According to HSE06 on r²SCAN geometries, an H atom (neighbours Ga at 1.69 Å (which has 3 O), Ga at 1.82 Å (2 O); nearest O at 2.59 and 2.74 Å) at an O vacancy holding one H (charge -1; as H on metal; the missing O was bonded to 2 Ga and 1 Zn; nearest metals Ga at 1.7 Å, Ga at 1.8 Å, Zn at 3.1 Å, Zn at 3.3 Å and In at 3.4 Å) in a-InGaZnO$_4$ at a low density of 5.24 g/cm³ (remark: such values missed their lab check, which had only other elements; a learned potential made the glass; metals trap two of the electrons, and in HSE06 such forms are almost never as stable as charge +1) has a quadrupole coupling C_Q of ²H of 0.059 MHz and a field-gradient asymmetry η of 0.37. According to DFT-r2SCAN, an H atom (of a hydroxyl; nearest O at 0.967 and 2.35 Å; its O has Zn at 2.08 Å (which has 5 O), In at 2.29 Å (4 O)) at interstitial H (charge -1; as a hydroxyl; nearest metals Zn at 2.5 Å, In at 2.7 Å, Ga at 2.7 Å, Ga at 2.9 Å and Ga at 3.0 Å) in amorphous In-Ga-Zn oxide (In:Ga:Zn = 2:1:2) (remark: such values missed their lab check, which had only other elements; a learned potential made the glass; it may ionize in a larger cell; metals trap two of the electrons, and in HSE06 such forms are almost never as stable as charge +1; includes a lasting rearrangement of the glass) has a quadrupole coupling C_Q of ²H of 0.302 MHz and a field-gradient asymmetry η of 0.02. According to DFT-r2SCAN, an H atom (of a hydroxyl; nearest O at 0.979 and 1.97 Å; its O has In at 2.13 Å (which has 5 O), In at 2.26 Å (6 O), In at 2.56 Å (6 O)) at interstitial H (charge -1; as a hydroxyl; nearest metals In at 2.7 Å, In at 2.7 Å, Ga at 2.9 Å, In at 3.0 Å and In at 3.0 Å) in amorphous ternary oxide containing indium and gallium in a mole ratio of 1 to 1 (remark: such values missed their lab check, which had only other elements; a learned potential made the glass; metals trap two of the electrons, and in HSE06 such forms are almost never as stable as charge +1) has a quadrupole coupling C_Q of ²H of 0.254 MHz and a field-gradient asymmetry η of 0.04. At the LAK on r²SCAN geometries level, an H atom (neighbours Ga at 1.56 Å (which has 3 O); nearest O at 2.74 and 2.89 Å) at an O vacancy holding two H (charge +2; as one H on metal and a hydroxyl; the missing O was bonded to 2 Ga and 2 Zn; nearest metals Ga at 1.8 Å, Zn at 2.6 Å, Zn at 2.9 Å, Ga at 3.0 Å and Zn at 3.1 Å) in amorphous ternary oxide containing gallium and zinc in a mole ratio of 1 to 1 (remark: such values missed their lab check, which had only other elements; a learned potential made the glass) shows a quadrupole coupling C_Q of ²H of 0.079 MHz and a field-gradient asymmetry η of 0.05. At the LAK on r²SCAN geometries level, an H atom (of a hydroxyl; nearest O at 0.971 and 2.27 Å; its O has In at 2.24 Å (which has 5 O), In at 2.31 Å (5 O), In at 2.52 Å (6 O)) at interstitial H (charge -1; as a hydroxyl; nearest metals In at 2.7 Å, In at 2.7 Å, In at 2.9 Å, In at 3.1 Å and Zn at 3.1 Å) in amorphous In-Zn oxide (In:Zn = 1:1) (remark: such values missed their lab check, which had only other elements; a learned potential made the glass; it may ionize in a larger cell; metals trap two of the electrons, and in HSE06 such forms are almost never as stable as charge +1; includes a lasting rearrangement of the glass) shows a quadrupole coupling C_Q of ²H of 0.288 MHz and a field-gradient asymmetry η of 0.04. According to HSE06 on r²SCAN geometries, an H atom (neighbours Ga at 1.56 Å (which has 3 O), Ga at 1.97 Å (4 O); nearest O at 2.19 and 2.55 Å) at an O vacancy holding two H (charge 0; as two H on metals; the missing O was bonded to 4 Ga; nearest metals Ga at 1.8 Å, Ga at 2.1 Å, Ga at 2.2 Å, Ga at 2.3 Å and Ga at 3.2 Å) in a-Ga$_2$O$_3$ (remark: such values missed their lab check, which had only other elements; a learned potential made the glass) has a quadrupole coupling C_Q of ²H of 0.083 MHz and a field-gradient asymmetry η of 0.32. At the LAK on r²SCAN geometries level, an H atom (neighbours Zn at 1.68 Å (which has 3 O), Zn at 1.72 Å (3 O); nearest O at 2.74 and 2.90 Å) at an O vacancy holding one H (charge +1; as H on metal; the missing O was bonded to 1 In and 3 Zn; nearest metals Zn at 2.0 Å, Zn at 2.0 Å, In at 2.4 Å, Zn at 2.4 Å and Zn at 3.2 Å) in amorphous ternary oxide containing indium and zinc in a mole ratio of 1 to 3 (remark: such values missed their lab check, which had only other elements; a learned potential made the glass) shows a quadrupole coupling C_Q of ²H of 0.050 MHz and a field-gradient asymmetry η of 0.60. According to HSE06 on r²SCAN geometries, an H atom (of a hydroxyl; nearest O at 1.000 and 1.62 Å; its O has Zn at 2.03 Å (which has 5 O), In at 2.18 Å (6 O), In at 2.36 Å (6 O)) at interstitial H (charge -1; as a hydroxyl; nearest metals Zn at 2.5 Å, In at 2.6 Å, In at 2.8 Å, In at 2.9 Å and In at 2.9 Å) in amorphous ternary oxide containing indium and zinc in a mole ratio of 5 to 1 (remark: such values missed their lab check, which had only other elements; a learned potential made the glass; it may ionize in a larger cell; metals trap two of the electrons, and in HSE06 such forms are almost never as stable as charge +1; includes a lasting rearrangement of the glass) has a quadrupole coupling C_Q of ²H of 0.190 MHz and a field-gradient asymmetry η of 0.02. At the DFT-r2SCAN level, an H atom (neighbours Zn at 1.68 Å (which has 3 O), Zn at 1.74 Å (4 O), In at 1.95 Å (3 O); nearest O at 2.49 and 2.65 Å) at an O vacancy holding two H (charge 0; as two H on metals; the missing O was bonded to 4 In; nearest metals In at 2.3 Å, In at 2.6 Å, In at 2.6 Å, In at 2.8 Å and Zn at 3.0 Å) in amorphous ternary oxide containing indium and zinc in a mole ratio of 1 to 2 (remark: such values missed their lab check, which had only other elements; a learned potential made the glass) shows a quadrupole coupling C_Q of ²H of -0.055 MHz and a field-gradient asymmetry η of 0.23. According to HSE06 on r²SCAN geometries, an H atom (of a hydroxyl; nearest O at 0.969 and 2.37 Å; its O has In at 2.14 Å (which has 6 O), In at 2.34 Å (6 O), In at 2.43 Å (5 O)) at interstitial H (charge +1; as a hydroxyl; nearest metals In at 2.5 Å, In at 2.8 Å, In at 2.9 Å, In at 3.1 Å and In at 3.1 Å) in amorphous oxide with a metal composition of In:Ga:Zn = 3:1:1 (remark: such values missed their lab check, which had only other elements; a learned potential made the glass) has a quadrupole coupling C_Q of ²H of 0.293 MHz and a field-gradient asymmetry η of 0.04. According to HSE06 on r²SCAN geometries, an H atom (of a hydroxyl; nearest O at 1.004 and 1.61 Å; its O has In at 2.27 Å (which has 6 O), In at 2.32 Å (6 O), In at 2.44 Å (5 O)) at interstitial H (charge -1; as a hydroxyl; nearest metals Ga at 2.5 Å, In at 2.5 Å, In at 2.6 Å, In at 2.7 Å and Zn at 2.8 Å) in amorphous oxide with a metal composition of In:Ga:Zn = 1:1:4 (remark: such values missed their lab check, which had only other elements; a learned potential made the glass; it may ionize in a larger cell; metals trap two of the electrons, and in HSE06 such forms are almost never as stable as charge +1; includes a lasting rearrangement of the glass) has a quadrupole coupling C_Q of ²H of 0.180 MHz and a field-gradient asymmetry η of 0.09. At the LAK on r²SCAN geometries level, an H atom (neighbours Zn at 1.71 Å (which has 3 O), In at 1.84 Å (5 O); nearest O at 2.43 and 2.69 Å) at interstitial H (charge -1; as H on metal; nearest metals Zn at 1.7 Å, In at 1.8 Å, In at 2.7 Å, Zn at 3.3 Å and In at 3.4 Å) in amorphous oxide with a metal composition of In:Ga:Zn = 1:3:6 (remark: such values missed their lab check, which had only other elements; a learned potential made the glass; usually not the lowest form at this charge) shows a quadrupole coupling C_Q of ²H of 0.075 MHz and a field-gradient asymmetry η of 0.18.